| formula | method | remark | formation energy w.r.t. CH4(g) + H2O(g) + H2(g) [eV] |
|---|---|---|---|
| CH2C(C)C(C)CO adsorbed on Ru(0001) | RPBE//rev-vdW-DF2 | the same calculation in rev-vdW-DF2 missed its lab check | 9.19 |